DFT results

bare Cu(111) slab, surface Cu atom (bonded to 9 Cu, and to Ti of the adsorbate; level with the adsorbate-free surface's top heavy atom; one of 3 alike) beside the adsorbed product of the step Ti(NMe2)4 → Ti(NMe2)3* + NMe2*, adsorbed at a surface density of 1.14 × 10¹⁴ per cm²; PBEsol ΔSCF on r2SCAN+rVV10 geometries (remark: its lab check passed, but had no case like this; the product may have lower forms); copper 2p3/2 electron binding energy below the Fermi level after calibration against a single experimental peak: 932.64 eV; Cu 2p3/2 relative binding energy (substrate line set to zero): -0.17 eV